Calculations on A15 V₃Ir (space group Pm3̄n) with r2SCAN+SOC yield an E_f of -0.57 eV/atom.

Calculations on LaYO₂BrI (space group Imm2) with SevenNet-l3i5+D3(BJ) (machine-learned potential) yield an E_f of -3.03 eV/atom.